Al2 Nb1 Ni1 (I-4m2, #119), (100) slab, 3.8 Å thick by PBEsol => mean distance to the closest neighbouring atom 2.513 Å, height difference between the highest and lowest nuclei in the film 2.738 Å, minimum interatomic distance 2.462 Å
ilmenite CdSnO3 (R-3), (11-20) surface, 8.2 Å film by PBEsol => mean distance to the closest neighbouring atom 2.066 Å, height difference between the highest and lowest nuclei in the film 7.401 Å, minimum interatomic distance 1.991 Å
HfC, (001) film, about 9 Å thick, with Nb for the outermost Hf by PBE => mean distance to the closest neighbouring atom 2.186 Å, geometric thickness (center to center of the outermost atoms) 6.858 Å, nearest-neighbor distance between a substituted site and the rest of the film 2.055 Å
Cd4 Mg1 Se2 Te3 (I-4m2, #119), (100) slab, 4.5 Å thick by PBEsol => mean distance to the closest neighbouring atom 2.646 Å, height difference between the highest and lowest nuclei in the film 2.986 Å, minimum interatomic distance 2.498 Å
Al1 Co1 (R-3m, #166), (10-10) slab, 4.7 Å thick by PBE => mean distance to the closest neighbouring atom 2.386 Å, height difference between the highest and lowest nuclei in the film 3.905 Å, minimum interatomic distance 2.357 Å
Fe (Fm-3m), (001) surface, 3.6 Å film by PBEsol => mean distance to the closest neighbouring atom 2.406 Å, height difference between the highest and lowest nuclei in the film 1.871 Å, minimum interatomic distance 2.406 Å
As1 Cd1 (Pbca, #61), (001) slab, 8.2 Å thick by PBE => mean distance to the closest neighbouring atom 2.569 Å, height difference between the highest and lowest nuclei in the film 5.955 Å, minimum interatomic distance 2.493 Å
ferroelectric LiNbO₃, (11-20) slab, 7.8 Å thick by PBE => mean distance to the closest neighbouring atom 1.879 Å, height difference between the highest and lowest nuclei in the film 8.164 Å, minimum interatomic distance 1.770 Å
As2 Ga3 P1 (P6₃mc, #186), (10-10) slab, 10.2 Å thick by PBEsol => mean distance to the closest neighbouring atom 2.379 Å, height difference between the highest and lowest nuclei in the film 8.605 Å, minimum interatomic distance 2.255 Å
Ga1 In1 Se1 Te1 (P3m1, #156), ultrathin sheet, number of layers: 3 by PBE+D3(BJ) => mean distance to the closest neighbouring atom 2.641 Å, geometric thickness (center to center of the outermost atoms) 21.83 Å, average layer spacing d_avg 8.301 Å
Ge1 P3 Si2, ultrathin sheet by r2SCAN => mean distance to the closest neighbouring atom 2.273 Å, geometric thickness (center to center of the outermost atoms) 4.724 Å, cell length a 3.551 Å, lattice constant b 20.75 Å, mean bond length at the Ge site for 4-fold coordination 2.351 Å, mean bond length at the Si site for 4-fold coordination 2.296 Å
rhombohedral LaGaO₃, (11-20) slab, 5.5 Å thick by PBEsol => mean distance to the closest neighbouring atom 2.001 Å, height difference between the highest and lowest nuclei in the film 4.683 Å, minimum interatomic distance 1.865 Å
NiZnAl2 (P21/m), (100) surface, 12.4 Å film by PBE => mean distance to the closest neighbouring atom 2.489 Å, height difference between the highest and lowest nuclei in the film 10.98 Å, minimum interatomic distance 2.428 Å
Fe3Ni2 (C2/m), (110) surface, 11.2 Å film by PBEsol => mean distance to the closest neighbouring atom 2.387 Å, height difference between the highest and lowest nuclei in the film 9.593 Å, minimum interatomic distance 2.358 Å
Co3 Fe3 Ni1 Pd2 (P31m, #157), (10-10) slab, 3.8 Å thick by PBEsol => mean distance to the closest neighbouring atom 2.384 Å, height difference between the highest and lowest nuclei in the film 2.654 Å, minimum interatomic distance 2.169 Å
NbMnB2 (Amm2), (010) surface, 6.4 Å film by PBE => mean distance to the closest neighbouring atom 1.973 Å, height difference between the highest and lowest nuclei in the film 5.514 Å, minimum interatomic distance 1.569 Å
C2 Hf3 N2 Ti1 (P4mm, #99), (110) slab, 9.1 Å thick by PBE => mean distance to the closest neighbouring atom 2.159 Å, height difference between the highest and lowest nuclei in the film 7.057 Å, minimum interatomic distance 1.989 Å
Al3As2Sb (Imm2), (010) surface, 6.2 Å film by PBEsol => mean distance to the closest neighbouring atom 2.489 Å, height difference between the highest and lowest nuclei in the film 4.590 Å, minimum interatomic distance 2.453 Å
Hf1 Pt2 Se5 Te1 (Cm, #8), (010) slab, 3.8 Å thick by PBEsol => mean distance to the closest neighbouring atom 2.444 Å, height difference between the highest and lowest nuclei in the film 4.326 Å, minimum interatomic distance 2.365 Å
Mg1 O6 V2 (C2/m, #12), (110) slab, 9.8 Å thick by PBEsol => mean distance to the closest neighbouring atom 1.720 Å, height difference between the highest and lowest nuclei in the film 8.432 Å, minimum interatomic distance 1.634 Å
N1 Ti1, (110) slab, 8.9 Å thick by PBEsol => mean distance to the closest neighbouring atom 2.033 Å, height difference between the highest and lowest nuclei in the film 7.376 Å, minimum interatomic distance 1.976 Å
zinc-blende GdO, (110) slab, 7.6 Å thick by PBE (remark: not the ground state) => mean distance to the closest neighbouring atom 2.216 Å, height difference between the highest and lowest nuclei in the film 5.420 Å, minimum interatomic distance 2.170 Å
O3-LiCoO₂, (11-20) slab, 4.2 Å thick by PBEsol => mean distance to the closest neighbouring atom 1.866 Å, height difference between the highest and lowest nuclei in the film 2.787 Å, minimum interatomic distance 1.792 Å
ordered W₀.₄Mo₀.₆ (Fmmm, #69), (010) slab, 8.9 Å thick by PBEsol => mean distance to the closest neighbouring atom 2.652 Å, height difference between the highest and lowest nuclei in the film 6.539 Å, minimum interatomic distance 2.636 Å
Si4 Ta1 Ti1 (Amm2, #38), (010) slab, 3.5 Å thick by r2SCAN => mean distance to the closest neighbouring atom 2.443 Å, height difference between the highest and lowest nuclei in the film 3.497 Å, minimum interatomic distance 2.331 Å
Pb1 S1 Sn1 Te1 (R3m, #160), (11-20) slab, 4.4 Å thick by PBE => mean distance to the closest neighbouring atom 2.761 Å, height difference between the highest and lowest nuclei in the film 2.229 Å, minimum interatomic distance 2.645 Å
Ag2Ni3Sn2 (C2/m), (001) surface, 10.0 Å film by PBEsol => mean distance to the closest neighbouring atom 2.507 Å, height difference between the highest and lowest nuclei in the film 8.216 Å, minimum interatomic distance 2.408 Å
Co1 Ti1 (Pm-3m, #221), (110) slab, 10.4 Å thick by PBEsol => mean distance to the closest neighbouring atom 2.467 Å, height difference between the highest and lowest nuclei in the film 8.392 Å, minimum interatomic distance 2.342 Å
C1 Ge1 Si4 (Imm2, #44), (010) slab, 3.6 Å thick by PBEsol => mean distance to the closest neighbouring atom 2.075 Å, height difference between the highest and lowest nuclei in the film 5.218 Å, minimum interatomic distance 1.806 Å
B1 In1 P2 (R3m, #160), (11-20) slab, 3.6 Å thick by PBEsol => mean distance to the closest neighbouring atom 2.036 Å, height difference between the highest and lowest nuclei in the film 2.687 Å, minimum interatomic distance 1.863 Å
AuSn3 (P4/mmm), (110) surface, 4.2 Å film by PBEsol => mean distance to the closest neighbouring atom 2.795 Å, height difference between the highest and lowest nuclei in the film 2.055 Å, minimum interatomic distance 2.740 Å
O2 Ti1, thin (110)-oriented layer, about 10 Å thick, with selenium in place of the outermost oxygen by PBEsol => mean distance to the closest neighbouring atom 1.980 Å, geometric thickness (center to center of the outermost atoms) 10.70 Å, nearest-neighbor distance between a substituted site and the rest of the film 2.526 Å